A Va(P) (q = 0) center (next to 2 Sc and 4 Y) in Y4ScP5 in I4/m (30-atom host supercell) was studied in vdW-DF2, where its density of electronic states g(E) within roughly 0.4 eV on either side of the Fermi level equals 0.229 states/eV per atom.

Within HSE06, a Zn(In) center in Zr4InN2 in Cmcm (sublattice concentration 1/4) is found to have a density of electronic states g(E) within roughly 0.4 eV on either side of the Fermi level of 0.298 states/eV per atom.

Within PBEsol, Ag2Ga2Te3Se in Fmm2 is found to have a density of electronic states g(E) within roughly 0.4 eV on either side of the Fermi level of 0.135 states/eV per atom and a ΔE_mix vs. P-4m2 AgGaTe2 and P-4m2 AgGaSe2 of 7.745 meV atom⁻¹.

A Va(O) (q = 0) center (site 2 of 2) in NaBaTa2O6 in Cmmm (30-atom host supercell) was studied in r2SCAN, where its density of electronic states g(E) within roughly 0.4 eV on either side of the Fermi level equals 0.216 states/eV per atom.

Within LDA, Zr6GaBi2 in P-62m is found to have a density of electronic states g(E) within roughly 0.4 eV on either side of the Fermi level of 0.520 states/eV per atom.

Within PBEsol, La4Zn8In3Ga in Fmm2 is found to have a density of electronic states g(E) within roughly 0.4 eV on either side of the Fermi level of 0.459 states/eV per atom and a ΔE_mix vs. Pmma LaZn2In and Pmma LaZn2Ga of 7.559 meV atom⁻¹.

Within optPBE-vdW, a Va(Ba) (q = 0) center in Ba3SnN in P63/mmc (30-atom host supercell) is found to have a density of electronic states g(E) within roughly 0.4 eV on either side of the Fermi level of 0.946 states/eV per atom.

Within r2SCAN+SOC, Pt5Ni3Cu8 in C2/m is found to have a density of electronic states g(E) within roughly 0.4 eV on either side of the Fermi level of 0.706 states/eV per atom.

Within r2SCAN, a C(N) center (site 4 of 4) in ZrTi2N3 in P-3m1 (sublattice concentration 1/24) is found to have a density of electronic states g(E) within roughly 0.4 eV on either side of the Fermi level of 0.375 states/eV per atom.

Within HSE06, an In(Ga) center in MgGa in P-6m2 (sublattice concentration 1/18) (remark: doubtful) is found to have a density of electronic states g(E) within roughly 0.4 eV on either side of the Fermi level of 0.305 states/eV per atom.

MnFe2Ni2 in P4/mmm was studied in rSCAN, where its density of electronic states g(E) within roughly 0.4 eV on either side of the Fermi level equals 0.630 states/eV per atom, its degree of spin polarisation around EF equals -52.62 % and its maximum local spin moment equals 3.661 μB.

Mg8NiPd5Cu2 in P2/m was studied in r2SCAN, where its density of electronic states g(E) within roughly 0.4 eV on either side of the Fermi level equals 0.378 states/eV per atom and its ΔE_mix vs. R-3m Mg4Pd3Cu and R-3m Mg4Ni3Cu equals 4.973 meV atom⁻¹.

A Cd(Fe) center in D019 Fe3Sn in P63/mmc (sublattice concentration 1/18) was studied in optB88-vdW, where its density of electronic states g(E) within roughly 0.4 eV on either side of the Fermi level equals 0.740 states/eV per atom, its degree of spin polarisation around EF equals -26.69 %, its net spin magnetization integrated over the cell equals 40.78 μB and its maximum local spin moment equals 2.446 μB.

Within PBEsol, PtAgCu6 in P4/mmm is found to have a density of electronic states g(E) within roughly 0.4 eV on either side of the Fermi level of 0.290 states/eV per atom.

K2Mo3As3 in P-6m2 was studied in r2SCAN+SOC, where its density of electronic states g(E) within roughly 0.4 eV on either side of the Fermi level equals 0.487 states/eV per atom.

Within HISS, a Va(Nb) (q = 0) center (site 7 of 7) in Nb13W3 in Amm2 (32-atom host supercell) is found to have a density of electronic states g(E) within roughly 0.4 eV on either side of the Fermi level of 0.909 states/eV per atom.

Within r2SCAN+D3(BJ), a Ge(Sn) center (site 2 of 2) in Ti2Sn3Se10 in P-1 (sublattice concentration 1/6) is found to have a density of electronic states g(E) within roughly 0.4 eV on either side of the Fermi level of 0.266 states/eV per atom.

Within N12, Pd substituting for Au (10-fold site) in Au2Cu2Sn in I4mm (1 in 10) is found to have a density of electronic states g(E) within roughly 0.4 eV on either side of the Fermi level of 0.311 states/eV per atom.

Within optPBE-vdW, Ta3WS6Se2 in Imm2 is found to have a density of electronic states g(E) within roughly 0.4 eV on either side of the Fermi level of 0.521 states/eV per atom.

A Pb(Mg) center in Ba2MgAu in R3m (sublattice concentration 1/7) was studied in rev-vdW-DF2, where its density of electronic states g(E) within roughly 0.4 eV on either side of the Fermi level equals 0.942 states/eV per atom.

Within r2SCAN+SOC, La2Ru2Ir2As3P in C2 is found to have a density of electronic states g(E) within roughly 0.4 eV on either side of the Fermi level of 0.485 states/eV per atom.

A P(S) center in 2H-tantalum(IV) sulfide (sublattice concentration 1/16) was studied in r2SCAN+rVV10 (remark: doubtful: the cells may differ in a second way, such as a distortion that only some of them made, so their differences needn't come from the stated change), where its density of electronic states g(E) within roughly 0.4 eV on either side of the Fermi level equals 0.585 states/eV per atom.

Within HSE06, CrCuAl in P4/nmm is found to have a density of electronic states g(E) within roughly 0.4 eV on either side of the Fermi level of 0.261 states/eV per atom.

Within LDA, Ag substituting for Rh in Rh6B2Sn3Bi2 in P-62m (1 in 12) is found to have a density of electronic states g(E) within roughly 0.4 eV on either side of the Fermi level of 0.458 states/eV per atom.